otherwise H-saturated Ge(110) surface, band of the Ge-H stretch of GeH bonded to three Ge (2 modes per cell) beside the reacting site before the step BH3(g) → BH2* + H* (at two bonded surface atoms (bare Ge and bare Ge)), supercell cross-section 1.4 nm² | r2SCAN+rVV10 | harmonic wavenumber of the band's lowest mode: 2019 cm-1 | harmonic wavenumber of the band's highest mode: 2043 cm-1
O₂ adsorbed on Rh(211) with an Cl precoverage of 5.6 nm⁻², cell cross-section 1.07 nm^2 | RPBE//rev-vdW-DF2 (remark: the same calculation in rev-vdW-DF2 missed its lab check on clean surfaces; an adsorbed state may be short-lived; it may split as it lands) | change in adsorption energy from the clean surface (positive if weaker): 1.53 eV
otherwise H-covered Si(111), band of the wag of SiH2 bonded to Cl and Si (one mode per cell) at the reacting site after the step SiH2Cl2(g) → SiH2Cl* + Cl* (at two neighbouring top atoms (bare Si and bare Si)), 1.2 nm² cell | rev-vdW-DF2 (remark: not checked against measurements; the product may have lower forms) | infrared intensity (per cell, field normal to the surface): 73 km/mol
a-InGaZnO (In:Ga:Zn = 1:4:1), O atom (bonded to 2 In and 2 Ga; 3.86 Å from the defect) at interstitial H (charge -1; as H on metal; nearest metals In at 1.8 Å, Ga at 2.2 Å, Ga at 2.5 Å, Ga at 2.7 Å and In at 2.8 Å) | LAK on r2SCAN geometries (remark: such values missed their lab check; a learned potential made the glass; usually not the lowest form at this charge; includes a lasting rearrangement of the glass) | quadrupole coupling C_Q of ¹⁷O: 4.01 MHz